PET-OMat-S (machine-learned potential) gives InGaAlP3 (space group P3m1) (remark: without LO-TO splitting) a highest-frequency Γ mode without LO–TO splitting of 426 cm-1.